| Compound | Case | Theory | Remark | (0/-1) charge transition level above the VBM of orthorhombic Hf₀.₅Zr₀.₅O₂ [eV] |
|---|---|---|---|---|
| O interstitial near the o-Hf₀.₅Zr₀.₅O₂(100)/a-Al₂O₃ interface | 0.6 Å into the orthorhombic Hf0.5Zr0.5O2 from interface 1, bonded to 1 Hf + 1 O + 1 Zr at charge 0, bonded to 2 Al + 1 Hf + 1 Zr at charge -2 | TASK | one site in one model; a metastable level in HSE06; the defect moves or rebonds away from this site; the same calculation in HSE06 missed its lab check | 1.83 |